{"compound": "Tl2OsBr6 (thallium osmium bromide)", "space_group": "I4/mmm, no. 139", "method": "r²SCAN+rVV10", "mean Bader charge (Tl) [e]": 0.74, "mean Bader charge (Os) [e]": 1.13, "mean Bader charge (Br) [e]": -0.44}